Computed values

Calculations on Co2HfIn (P4/mmm) with DFT (r2SCAN) yield a volume of 15.7 Å³/atom.
With r²SCAN+rVV10, we obtain for Dy2HoIn3Te6 (C2/m) a volume of 33.0 Å³/atom.
Calculations on trigonal ScLa₂P₃ (P3̄m1) with DFT (r2SCAN) yield a volume of 24.7 Å³/atom.
With DFT (r2SCAN), we obtain for Ca2Ni15Al2 (R-3m) a volume of 12.6 Å³/atom.
Calculations on rhombohedral UY₃Rb₃S₈ (R3̄m) with r²SCAN+rVV10 yield a volume of 28.8 Å³/atom.
Calculations on monoclinic Ta₂ScMgN₄ (P2/m) with DFT (r2SCAN) yield a volume of 10.6 Å³/atom.
With DFT (r2SCAN), we obtain for tetragonal holmium nickel borocarbide (HoNi₂B₂C) (I4/mmm) a volume of 10.6 Å³/atom.
With DFT (r2SCAN), we obtain for BaMg2NiGa (P4/mmm) a volume of 23.6 Å³/atom.
With DFT (r2SCAN), we obtain for tetragonal ZnNi₉Sc₂ (P4/mmm) a volume of 11.9 Å³/atom.
Calculations on Y2Co12Si7 (P-6) with DFT (r2SCAN) yield a volume of 12.3 Å³/atom.
With DFT (r2SCAN), we obtain for Ba2LaAuO6 (Fm-3m) a volume of 15.9 Å³/atom.
With r²SCAN+rVV10, we obtain for monoclinic PbGe₃Se₄ (Pm) a volume of 24.8 Å³/atom.
With DFT (r2SCAN), we obtain for Y2Rh2Zn3 (C2/m) a volume of 18.2 Å³/atom.
Calculations on orthorhombic CoCeRbF₆ (Imma) with r²SCAN+U yield a volume of 16.6 Å³/atom.
With r²SCAN+rVV10, we obtain for monoclinic Sm₂PmRb₃S₆ (C2/m) a volume of 28.3 Å³/atom.
With DFT (r2SCAN), we obtain for monoclinic CrAl₂GaS₆ (C2/c) a volume of 19.1 Å³/atom.